Formula & Space group & Case & Method & Result \\
\hline
YGaSe$_{2}$ & #6 & - & MACE-MPA-0 (machine-learned potential) & heat of formation -1.27 eV atom⁻¹ \\
CuZn$_{3}$Te$_{4}$ & #215 & ε$_{biax}$ = +1% in the (110) plane & LDA & density of states N(E) averaged over approximately E$_{F}$ ± 0.2 eV 0.465 states/eV per atom; strain energy 1.388 meV atom⁻¹; average in-plane stress (tensile positive) 0.814 GPa \\